First-principles data

We ran r²SCAN+D3(BJ) on a 2D form of GaInSeTe (remark: doubtful) and found that its electron affinity is 3.95 eV. We ran PBE+D3 on a 2D form of Bi2S3 (180°-twisted bilayer, S-on-S stacking) and found that its ionization potential is 6.41 eV. We ran r2SCAN on C2Nb2S2SbTa [Pmm2, No. 25] ((1,1) superlattice) and found that its calculated band gap is 0.00 eV. When a 2D form of GaSe (parallel-stacked bilayer, Se on top of Se) is calculated with LAK, the electron affinity is 3.33 eV. We ran PET-OMat-S (machine-learned potential) on AsIn4P2Sb [P-4m2, No. 115] ((2,2) superlattice) and found that its energy of formation is -0.17 eV per atom. When CuPt-ordered Ga2AsSb [R3m] is calculated with LDA, the density of states within about 0.4 eV of the Fermi level is 0.047 states/eV per atom. When a 2D form of Se2Ta (bilayer, one layer rotated by 180°, Se at the hollow site) is calculated with r²SCAN+rVV10, the work function is 5.61 eV. We ran r2SCAN on cubic perovskite BaO3Zr and found that its mean electron mass is 0.52 electron masses. When Gd2LaO6Y [P3m1, No. 156] ((1,1) superlattice) is calculated with SevenNet-l3i5 (machine-learned potential), the elastic constant C44 is 63.28 GPa, the Poisson's ratio (Hill average) is 0.378, the longitudinal speed of sound in a polycrystal is 4.925 km/s, the transverse speed of sound in a polycrystal is 2.184 km/s and the elastic Debye temperature is 298.4 K. We ran rev-vdW-DF2 on a sheet of CoI2 (two layers, turned 180°, I over a deeper I) and found that its work function is 4.77 eV. We ran PET-OMat-S (machine-learned potential) on AlInMnNi [P4/mmm, No. 123] ((2,2) superlattice) and found that its shear modulus (Hill average) is 57.76 GPa, its Young's modulus (Hill average) is 147.0 GPa, its elastic constant C11 is 179.6 GPa, its elastic constant C12 is 58.60 GPa, its elastic constant C13 is 88.25 GPa and its elastic constant C33 is 141.6 GPa. When Al2AsP [P-4m2, No. 115] is calculated with PBE+D3, the calculated band gap is 1.24 eV. When Ga3PAsSb [P3m1] is calculated with PET-OMAD-S (machine-learned potential), the volume is 23.6 Å³ per atom. When a sheet of HfSTe (two layers, turned 180°, Te over S) is calculated with PBE+D3(BJ), the density of states within about 0.2 eV of the Fermi level is 0.216 states/eV per atom and the binding energy of the two layers is 0.280 J/m². We ran r²SCAN+D3(BJ) on a 2D form of SnTe2Zn (bilayer, one layer rotated by 180°, Te at the hollow site) and found that its binding energy of the two layers is 0.268 J/m². When GeO4Sn [P2_1/m, No. 11] is calculated with PBEsol, the density is 5.817 g/cm³, the mean distance to the nearest neighbour is 1.932 Å, the lattice constant a is 3.871 Å, the lattice constant b is 3.862 Å, the lattice constant c is 9.749 Å and the β of the conventional cell is 90.28 °.